Computed values

With CCSD(T)//ωB97X-D3(BJ), we obtain for the Mo(C6H6)⁻ + CO⁺ ion-pair channel of gas-phase Mo(C6H6)(CO) under electron impact (remark: not checked against measurements; some of this molecule's thresholds have a large triples correction) a thermochemical threshold energy at 0 K of 15.38 eV. With PBE0-D3(BJ)//ωB97X-D3(BJ), we obtain for the gas-phase dissociative ionization e⁻ + Si(GeH3)(NMe2)3 → Si(GeH3)(NMe2)2⁺ + NMe2 + 2 e⁻ (remark: not checked against measurements) a thermochemical threshold energy at 0 K of 9.15 eV.